{"formula": "BaY2Te4", "sg": "Pnma, #62", "case": "T = 600 K", "xc": "r2SCAN+rVV10", "κ_L ∥ a (within one 100 nm grain) [W/(m·K)]": 0.57, "b-axis κ_ph within one 100 nm crystallite [W/(m·K)]": 1.2, "c-axis κ_ph within one 100 nm crystallite [W/(m·K)]": 0.66}
{"formula": "CdAlSbTe", "sg": "R3m, #160", "case": "T = 600 K", "xc": "r2SCAN+rVV10", "κ_L ∥ a (within one 100 nm grain) [W/(m·K)]": 2.6, "b-axis κ_ph within one 100 nm crystallite [W/(m·K)]": 2.6, "c-axis κ_ph within one 100 nm crystallite [W/(m·K)]": 1.6}
{"formula": "NiMn4O8", "sg": "C2/m, #12", "case": "T = 300 K", "xc": "r2SCAN+U", "κ_L ∥ a (within one 100 nm grain) [W/(m·K)]": 3.8, "b-axis κ_ph within one 100 nm crystallite [W/(m·K)]": 16, "c-axis κ_ph within one 100 nm crystallite [W/(m·K)]": 5.4}
{"formula": "clinopyroxene NaFeGe2O6", "case": "T = 600 K", "xc": "r2SCAN+U", "κ_L ∥ a (within one 100 nm grain) [W/(m·K)]": 1.6, "b-axis κ_ph within one 100 nm crystallite [W/(m·K)]": 1.7, "c-axis κ_ph within one 100 nm crystallite [W/(m·K)]": 2.3}
{"formula": "YAlO2S", "sg": "P4mm, #99", "case": "T = 600 K", "xc": "r²SCAN", "κ_L ∥ a (within one 100 nm grain) [W/(m·K)]": 9.0, "b-axis κ_ph within one 100 nm crystallite [W/(m·K)]": 9.0, "c-axis κ_ph within one 100 nm crystallite [W/(m·K)]": 4.3}
{"formula": "BiMgO(AsO4)", "sg": "P-1, #2", "case": "T = 600 K", "xc": "r²SCAN", "κ_L ∥ a (within one 100 nm grain) [W/(m·K)]": 1.8, "b-axis κ_ph within one 100 nm crystallite [W/(m·K)]": 1.9, "c-axis κ_ph within one 100 nm crystallite [W/(m·K)]": 1.9}
{"formula": "Sr2Ca2As2O", "sg": "I4/mmm, #139", "case": "T = 600 K", "xc": "r2SCAN+rVV10", "κ_L ∥ a (within one 100 nm grain) [W/(m·K)]": 1.9, "b-axis κ_ph within one 100 nm crystallite [W/(m·K)]": 1.9, "c-axis κ_ph within one 100 nm crystallite [W/(m·K)]": 1.2}
{"formula": "SrLa2S2F4", "sg": "I4/mmm, #139", "case": "T = 300 K", "xc": "r²SCAN", "κ_L ∥ a (within one 100 nm grain) [W/(m·K)]": 3.1, "b-axis κ_ph within one 100 nm crystallite [W/(m·K)]": 3.1, "c-axis κ_ph within one 100 nm crystallite [W/(m·K)]": 2.3}
{"formula": "CaMnTi2O6", "sg": "P42mc, #105", "case": "T = 300 K", "xc": "r2SCAN+U", "κ_L ∥ a (within one 100 nm grain) [W/(m·K)]": 3.3, "b-axis κ_ph within one 100 nm crystallite [W/(m·K)]": 3.3, "c-axis κ_ph within one 100 nm crystallite [W/(m·K)]": 2.6}
{"formula": "BaSiO3", "sg": "C2/c", "case": "at 300 K", "xc": "r²SCAN", "κ_L ∥ a (within one 100 nm grain) [W/(m·K)]": 1.7, "b-axis κ_ph within one 100 nm crystallite [W/(m·K)]": 1.6, "c-axis κ_ph within one 100 nm crystallite [W/(m·K)]": 2.0}
{"formula": "SrLaAsSe", "sg": "R3m", "case": "at 600 K", "xc": "r2SCAN+rVV10", "κ_L ∥ a (within one 100 nm grain) [W/(m·K)]": 3.5, "b-axis κ_ph within one 100 nm crystallite [W/(m·K)]": 3.5, "c-axis κ_ph within one 100 nm crystallite [W/(m·K)]": 2.5}
{"formula": "GaAl2Sb3", "sg": "Cc, #9", "case": "T = 600 K", "xc": "r2SCAN+rVV10", "κ_L ∥ a (within one 100 nm grain) [W/(m·K)]": 5.4, "b-axis κ_ph within one 100 nm crystallite [W/(m·K)]": 5.0, "c-axis κ_ph within one 100 nm crystallite [W/(m·K)]": 5.3}
{"formula": "olivine-type NaErGeO4", "case": "T = 300 K", "xc": "r²SCAN", "κ_L ∥ a (within one 100 nm grain) [W/(m·K)]": 2.6, "b-axis κ_ph within one 100 nm crystallite [W/(m·K)]": 4.1, "c-axis κ_ph within one 100 nm crystallite [W/(m·K)]": 2.9}
{"formula": "Bi(SeO3)Cl", "sg": "P212121", "case": "at 300 K", "xc": "r²SCAN", "κ_L ∥ a (within one 100 nm grain) [W/(m·K)]": 0.57, "b-axis κ_ph within one 100 nm crystallite [W/(m·K)]": 1.1, "c-axis κ_ph within one 100 nm crystallite [W/(m·K)]": 0.98}
{"formula": "SrCu2O4", "sg": "I41/a, #88", "case": "T = 600 K", "xc": "r²SCAN", "κ_L ∥ a (within one 100 nm grain) [W/(m·K)]": 4.8, "b-axis κ_ph within one 100 nm crystallite [W/(m·K)]": 4.8, "c-axis κ_ph within one 100 nm crystallite [W/(m·K)]": 5.2}
{"formula": "xenotime yttrium orthophosphate", "case": "T = 300 K", "xc": "r²SCAN", "κ_L ∥ a (within one 100 nm grain) [W/(m·K)]": 9.3, "b-axis κ_ph within one 100 nm crystallite [W/(m·K)]": 9.3, "c-axis κ_ph within one 100 nm crystallite [W/(m·K)]": 13}